Computed values

ordered Ge0.5Si0.5O2 in No. 14
functional: HSE06@PBE
computed direct band gap: 5.101 eV

GaAl2P3 (110) in No. 36, 7.6 Å thick film
functional: hybrid DFT (HSE06)
computed direct band gap: 2.675 eV

ordered Cs0.5K0.5C in No. 62
functional: DFT-PBEsol
computed direct band gap: 3.419 eV

Sc2GeTe4 (100) in No. 119, 8.7 Å thick film
functional: HSEsol
computed direct band gap: 1.147 eV

FrYO2 in P63/mmc
functional: DFT (r2SCAN)
computed direct band gap: 3.481 eV

Sb2Se3 (010) in No. 11, 8.0 Å thick film
functional: HISS
computed direct band gap: 2.166 eV
experiment: bulk Sb2Se3 (orthorhombic, Pnma): smallest direct gap = 1.17 eV (298 K)

ordered Mg0.5Cd0.5S (11-20) in No. 160, 10.2 Å thick film
functional: hybrid DFT (HSE06)
computed direct band gap: 3.179 eV

ordered Cd0.5Hg0.5S0.5Se0.5 (100) in No. 31, 10.6 Å thick film
functional: HISS
computed direct band gap: 2.193 eV